DFT results

r2SCAN ΔSCF run on amorphous In-Ga-Zn oxide (In:Ga:Zn = 2:1:1), In atom (neighbours O at 2.06, 2.07, 2.07 and 2.13 Å; nearest metal In at 3.24 Å; 2.23 Å from the defect) at an O vacancy (charge +2; the missing O was bonded to 3 In; nearest metals In at 2.2 Å, In at 2.5 Å, Ga at 2.7 Å, Zn at 2.7 Å and Zn at 2.8 Å) (remark: not checked against measurements; a learned potential made the glass; includes a lasting rearrangement of the glass; without the cell's charged background, about 0.2 eV higher per unit of positive charge) finished: ΔBE(In 3d) relative to the In mean in the defect-free film = 0.67 eV
RPBE//r2SCAN+rVV10 run on β-Si3N4(0001) substrate with reactive-site densities of 6.0 NH2/nm² and 6.0 NH/nm², reaction N-Hf(NEtMe)3* + NH3 → N-Hf(NH2)(NEtMe)2* + HNEtMe (co-reactant's ligand exchange; following N-H* + Hf(NEtMe)4 → N-Hf(NEtMe)3* + HNEtMe; the grafted Hf is bonded to one NH and one NH2 of the surface), 1.50 nm² cell (remark: r2SCAN+rVV10 missed its lab check on barriers) finished: activation energy with respect to the adsorbed reactant = 1.17 eV, ΔE‡ measured from the infinitely separated reactants = 0.76 eV, backward barrier from the adsorbed products = 0.25 eV
ωB97M-V//ωB97X-D3(BJ) run on gaseous GeF2, name: difluorogermylene (remark: not checked against measurements) finished: adiabatic ionisation potential (AIP) = 11.54 eV, vertical EA = 0.52 eV, EA (adiabatic) = 0.71 eV, vertical detachment energy (VDE) of the anion = 0.86 eV
HSE06 on r2SCAN geometries run on In-Ga-Zn oxide (amorphous, 4:2:3 metal atomic ratio), O atom (bonded to 2 In and 1 Ga; 3.04 Å from the defect) at interstitial H (charge -1; as H on metal; nearest metals In at 1.9 Å, In at 2.1 Å, In at 3.0 Å, Zn at 3.3 Å and Ga at 3.6 Å) (remark: such values missed their lab check; a learned potential made the glass; usually not the lowest form at this charge; the sign means little, as η is near 1) finished: ¹⁷O quadrupolar coupling constant C_Q = 5.70 MHz
DFT (r2SCAN) run on interstitial O in amorphous In-Zn-O with an In/Zn atomic ratio of 5/1, charge 0, as a peroxide ion, with O bonded to In at 2.11 Å, In at 2.17 Å, and O bonded to In at 2.12 Å, In at 2.16 Å (remark: a learned potential made the glass) finished: d_O–O = 1.454 Å, highest local vibrational mode frequency of the defect (harmonic, frozen host) = 939 cm-1, average Bader charge of those O atoms = -0.70 e
a collision-limit estimate on ωB97M(2)//PBE0-D3(BJ) with Lindemann falloff run on the gas-phase reaction SiH2Br2 → SiHBr2 + H (remark: not checked against measurements) finished: log10 of the upper limit to the rate constant in s⁻¹ at 300 °C in 100 Pa of N2 = -19.4
DFT-PBEsol run on the 180° domain wall on (21-30) in wurtzite BeO, an IDB* with a kink every 2½ cells, whose step moves those kinks (remark: not checked against measurements) finished: γ_DW = 251 mJ/m², Peierls barrier of the domain wall per unit area = 184.8 mJ/m², polarization change across the domain wall = 247.4 μC cm⁻²
PBEsol on r2SCAN+rVV10 geometries run on perovskite LaScO3, (111) film at +2% biaxial strain, space group P21/c, pseudocubic axes a ≤ b ≤ c (remark: this method missed its lab check) finished: electronic contribution to the permittivity along a = 5.12, ion-clamped dielectric constant along b = 5.12, ε_∞ (E ∥ c) = 4.97
LC-ωPBE-D3(BJ)/SMD//B3LYP-D4 run on Si-Br hydrolysis of Si(SiH3)3-Br by H2O (halogen-etched Si cluster model, aqueous), 3 further explicit waters, in pure water, associative path (remark: this method missed its lab check; the change with temperature is unreliable; rough, as its top isn't a saddle) finished: common logarithm of the transition-state theory (TST) rate per bond per second in pure water at 80 °C = 8.3, common logarithm of the transition-state theory (TST) rate per bond per second in pure water at 160 °C = 8.0
scalar-relativistic CCSD(T) run on two-atom system of uncharged F and K in free space, lowest electronic state found, relative to the separate atoms (remark: not checked against measurements) finished: interaction potential at an internuclear distance of 0.4 Å = 814.3 eV, interaction potential at an internuclear distance of 0.45 Å = 615.9 eV, interaction potential at an internuclear distance of 0.5 Å = 466.1 eV, interaction potential at an internuclear distance of 0.6 Å = 258.5 eV, interaction potential at an internuclear distance of 0.7 Å = 145.0 eV, interaction potential at an internuclear distance of 0.8 Å = 84.13 eV
r2SCAN + Boltzmann transport with a constant mean free path run on AuTlSb [Pna21], r2SCAN structure, axes c < a < b (remark: this method missed its lab check; without dispersion, so weakly bound layers or chains may lie too far apart; the bands' parts of the mean Hall coefficient nearly cancel, so unequal scattering could change even its sign; so anisotropic that a polycrystal's value can lie far from the mean) finished: 295 K Hall concentration (unsigned, from the mean Hall coefficient) = 0.322 ×10²² cm⁻³, μ_H/λ at 295 K (mean free path λ in nm) = 2.90 cm² V⁻¹ s⁻¹
DFT (r2SCAN) run on In-Ga-Zn oxide (amorphous, 5:1:6 metal atomic ratio), In atom (bonded to 5 O; 3.95 Å from the defect) at interstitial H (charge +1; as a hydroxyl; nearest metals Zn at 2.4 Å, Zn at 2.4 Å, In at 2.5 Å, Zn at 2.8 Å and In at 2.9 Å) (remark: such values missed their lab check, which had only other elements; a learned potential made the glass) finished: ¹¹⁵In C_Q = 194 MHz, electric field gradient asymmetry parameter = 0.86
DFT (r2SCAN) run on Mo(110)/amorphous SiO2/Mo(110) structure with its oxygen content raised by 1.8 atoms per nm² (remark: one small model of the interface) finished: excess Bader electrons on the electrode per unit interface area = -4.57 per nm²
transition-state theory on optB88-vdW//r2SCAN+rVV10 run on bare Mo(110), reaction Mo(NtBu)2(NMe2)2 → Mo(NtBu)(NMe2)2* + NtBu* (Mo(NtBu)2(NMe2)2 = bis(tert-butylimido)bis(dimethylamido)molybdenum) at a full inhibitor layer of aniline (bound by aniline → C6H6N* + ½ H2; 2.6 per nm²), less one molecule per cell,, 1.54 nm² cell, gas at 10 Pa (remark: not checked against measurements; the product can fall back, so it assumes a further step that takes 1 s; with estimated vibrations) finished: lg(r_net / s⁻¹) per site, competing pathways excluded, T = 150 °C = -25.2, lg(r_net / s⁻¹) per site, competing pathways excluded, T = 250 °C = -24.1, lg(r_net / s⁻¹) per site, competing pathways excluded, T = 350 °C = -23.3
DFT (r2SCAN) run on In-Ga-Zn oxide (amorphous, 3:1:1 metal atomic ratio), O atom (bonded to 1 In, 1 Ga and 2 Zn; 3.56 Å from the defect) at an O vacancy holding one H (charge +1; as H on metal; the missing O was bonded to 2 In and 1 Zn; nearest metals In at 1.9 Å, In at 2.2 Å, Zn at 3.0 Å, Ga at 3.2 Å and In at 3.7 Å) (remark: such values missed their lab check; a learned potential made the glass; includes a lasting rearrangement of the glass) finished: ¹⁷O quadrupolar coupling constant C_Q = 1.95 MHz, electric field gradient asymmetry parameter = 0.56
one-shot HSE06 on r2SCAN+rVV10 orbitals and geometries run on freestanding Hf0.5Zr0.5O2 membrane with (001) faces and 6 cation layers, derived from the monoclinic P21/c polymorph, Hf and Zr in alternate planes, with 2 H2O taken up on each face per 27 Å² cell (remark: not checked against measurements; sensitive to the arrangement of H; the k-mesh can miss a band edge) finished: surface ionization potential on the side where the vacuum level lies higher = 7.26 eV, ionization potential (IP) at the face with the lower vacuum level = 7.01 eV, electron affinity referenced to the higher of the slab's two vacuum levels = 1.70 eV, E_EA on the low-vacuum-level side of the slab = 1.45 eV, computed VBM–CBM gap (counting any surface states) = 5.6 eV
transition-state theory on r2SCAN+rVV10 run on bare TiN(100) surface, hexamethyldisilazane adsorbed, 1.16 nm² cell, gas at 10 Pa (remark: not checked against measurements) finished: log10 θ_eq of the intact molecule at 250 °C, neglecting reactions = -5.7
harmonic transition-state theory on RPBE//rev-vdW-DF2 run on surface reaction CNH_ads → CN_ads + H_ads on single-crystal Ni(111) finished: log10(k_1/s⁻¹), forward step, T = 200 °C = 1.7, log10(k_1/s⁻¹), forward step, T = 300 °C = 3.6, log10(k_1/s⁻¹), forward step, T = 400 °C = 5.0, log10 of the reverse rate coefficient in s⁻¹ per surface site at 300 °C, for unit coverages of the reacting species = 6.3
HSE06 (partly with r2SCAN force constants) + T-matrix and Boltzmann transport run on rutile GeO2, N replacing O, charge -1, no free-carrier scattering, 1e20 defects/cm³, averaged over directions (remark: the same calculation in r2SCAN missed its lab check on dopants that give free carriers; the defect's scattering is probably a little low) finished: LTC at 300 K with the defect modelled solely by changes in interatomic force constants = 50.2 W/(m K)
r2SCAN+rVV10 run on δ-ZnCl2(100), reaction Zn* + THF(g) → Zn(THF)* at a top Zn atom (originally bonded to 4 Cl), 1.82 nm² cell (remark: not checked against measurements) finished: ΔE of ligand uptake = -0.71 eV
B2GP-PLYP-D3(BJ)//ωB97X-D3(BJ) run on gas-phase bond fission of CH2FCH2 yielding C2H4 + F, parent molecule: 2-fluoroethyl radical (remark: not checked against measurements) finished: D_0 = 1.98 eV
r2SCAN+rVV10//rev-vdW-DF2 run on surface reaction Pt(CH3)2_ads → Pt(CH2)(CH3)_ads + H_ads on single-crystal Pt(111) (remark: this method puts whole depositions too far uphill) finished: reaction energy with each species adsorbed separately = -0.51 eV
r2SCAN on HSE06 geometries run on zinc-blende SiGe, F interstitial defect paired with a Ge vacancy, an ordered alloy, charge -2, spin 1/2, about Cs symmetry, nucleus: Si with 4 Ge at 2.40 Å, 6.13 Å from the atom with the most spin, mean of 2 alike finished: Voronoi spin population of the atom = 0.011 electrons
RPBE ΔSCF on r2SCAN+rVV10 geometries run on clean Ru(0001) surface, C atom (in C12H13Ru; bonded to H, 2 C and Ru; C-C 1.42 to 1.46 Å, C-Ru 2.39 Å; one of 6 alike) of reacted (benzene)(1,3-cyclohexadiene)ruthenium (split into C12H13Ru (on Ru) and H (on Ru)), coverage 0.99 per nm² (remark: not checked against measurements; other products may be lower) finished: core-level C 1s binding-energy shift (relative to C bonded to H, 2 C and Ru in gaseous Ru(C6H6)(chd), 1.41, 1.42 and 2.24 Å from its heavy neighbours, after adding the adsorbate-free surface's work function) = -1.11 eV
r2SCAN+rVV10 run on MeCHO adsorbed on bare Cu2O(111), coverage 0.81 per nm², intact (remark: distant slab atoms move, so it may depend on the cell's size; the surface is metastable, as it has a lower form) finished: adsorbate net charge from Bader analysis = 0.04 e, vacuum energy level shift on adsorption = -1.19 eV
DFT-PBEsol run on hydroxylated α-Al2O3(0001) (15.3 bridging OH/nm²), band of the bend of OH bonded to two Al and Hf (the 3rd highest in wavenumber of 3 such; one mode per cell) at the reacting site after the step O-H* + O-HfCl3* → (O)2HfCl2* + HCl (earlier: HfCl4 binds at O-H and loses Cl as HCl), 1.4 nm² cell (remark: not checked against measurements; the product may have lower forms) finished: IR band intensity per simulation cell (electric field along the surface normal) = 1.5 km/mol
DD-PBE0 on HSE06 geometries run on 4H-SiC [P63mc], Ti on Si's site next to a vacancy of C, 4H polytype, charge +1, spin 1/2, on the hexagonal site of C and the quasi-cubic site of Si, about Cs symmetry, nucleus: Ti with 3 C at 2.00 to 2.13 Å, part of the defect and with the most spin (remark: not checked against measurements) finished: quadrupole coupling constant eQV_zz/h for titanium-47 = 13.0 MHz
B2GP-PLYP-D3(BJ)//ωB97X-D3(BJ) run on dissociation of gaseous HfCl2(NH2)2 into HfCl2(NH2) and NH2 (remark: not checked against measurements) finished: D_0 = 4.63 eV
DFT (r2SCAN) run on O vacancy with added H near the amorphous HfO2/amorphous InGaZnO4 interface, 1.1 Å into the amorphous HfO2 from interface 1 (remark: one site in one model; a nearby site is lower; a lower state of another sort isn't counted; a lower structure may be missing; the passivant doesn't stay bonded at the defect; binding against interstitial H probably comes from the glass's unlike sites, not an attraction; includes a wider rearrangement of the stack; not checked against measurements) finished: binding energy of H relative to interstitial H at 5.6 Å into the amorphous HfO2, positive for bound, E_F at the a-InGaZnO4 midgap = 2.04 eV
hybrid DFT (HSE06) run on InGaZnO4 [P2/m], interstitial N, with its cations ordered, in its lowest form at each charge (remark: not checked against measurements) finished: charge-state transition level (0/+2) referenced to the VBM = 1.91 eV, dε(+2/0)/dP, referenced to the VBM = -18 meV/GPa, pressure coefficient of the energy separation from the (+2/0) level up to the CBM = 41 meV/GPa
one-shot HSE06 on r2SCAN+rVV10 orbitals and geometries run on a free-standing (10-10) film of 6 cation layers cut from wurtzite (P63mc) AlN, 2×1 cell, with 3 H2O taken up on each face per 31 Å² cell (remark: not checked against measurements; some molecules are loosely bound and turn easily; sensitive to the arrangement of H; the k-mesh can miss a band edge) finished: ionisation energy (mean of both faces) = 6.09 eV, mean electron affinity of the two faces = 1.48 eV, computed VBM–CBM gap (counting any surface states) = 4.6 eV
HISS run on diamond-cubic Ge, substitutional Rh, net spin 1 μB at charge 0 and 0 μB at charge -1 (remark: such values missed their lab check) finished: emission FWHM at 0 K for electron capture in charge state 0 = 0.11 eV, emission FWHM at 0 K for hole capture in charge state -1 = 0.11 eV